Simulation summary

Q: What does r2SCAN give for CsLuGeO4 (space group Pna21)?
A: The net magnetization is 0.00 Bohr magnetons per atom.

Task: estimate the r2SCAN result for RhScPr2O6 (space group #26) (remark: 4f moments left out).
Answer: net magnetization 0.00 Bohr magnetons per atom

Q: What does r2SCAN give for ZnCu2Zr (space group #225)?
A: The net magnetization is 0.00 Bohr magnetons per atom.

Task: estimate the r²SCAN+rVV10 result for Ta3SeBr7 (space group #156).
Answer: net magnetization 0.00 Bohr magnetons per atom